DFT results

Zn7S6Se (Imm2, orthorhombic), (001) in-plane biaxial strain of -1.5% by PBEsol → reciprocal of the direction-averaged inverse hole effective mass 0.394 m_e, strain energy Es 2.762 meV atom⁻¹, average in-plane stress (σxx + σyy)/2 (tensile > 0) -1.430 GPa
Al2ZrO5 (Cmcm) by PBEsol → reciprocal of the direction-averaged inverse hole effective mass 1.134 m_e
HfSn2GeO8 (Pmmm, orthorhombic) by LDA → reciprocal of the direction-averaged inverse hole effective mass 1.736 m_e
HfGe4SiN8 (C2/m, monoclinic), [001] axis strained by -2.25%, remaining dimensions unchanged by PBE → reciprocal of the direction-averaged inverse hole effective mass 0.504 m_e